[r2SCAN] MnIr3 (space group No. 139): absorption cross section per unit volume of a small sphere in water from 400 to 700 nm = 7.7 μm²/μm³, absorption cross section per unit volume of a small sphere in water from 700 to 1350 nm = 2.9 μm²/μm³
[HSE06] ordered Mg0.5Hg0.5O (space group No. 166): calculated band gap = 3.2 eV
[r²SCAN+rVV10 shifted to the HSE06 gap] ZnC4N4H2S6 (space group No. 60): photon energy at which the direct absorption coefficient reaches 1 μm⁻¹ = 3.52 eV, calculated absorption threshold measured from the band-gap energy = 0.23 eV, photon energy at which the direct absorption coefficient reaches 10 μm⁻¹ = 3.62 eV, direct optical absorption coefficient α at λ = 589 nm = 0.00 per μm, maximum theoretical PV efficiency for a 0.5-micrometer-thick absorber (direct absorption only) = 1.4 %
[r²SCAN+rVV10] Ca2EuAsCl3 (space group No. 123), europium-151 Mössbauer spectra: Eu Mössbauer shift δ (w.r.t. EuF3) = -11.5 mm/s, electric quadrupole interaction parameter eQV_zz for europium = -23.52 mm/s, V_zz at the Eu nucleus = -18.7 ×10²¹ V/m², asymmetry parameter of the electric field gradient at Eu = 0.00